Calculations on Ca2Si3B (R32) with PBEsol (remark: doubtful: it includes the strain energy of another functional's geometry) yield an energy of formation of -0.30 eV/atom.

With PBEsol, we obtain for HfZrCN (Pmn21) (remark: doubtful: it includes the strain energy of another functional's geometry) an energy of formation of -1.34 eV/atom.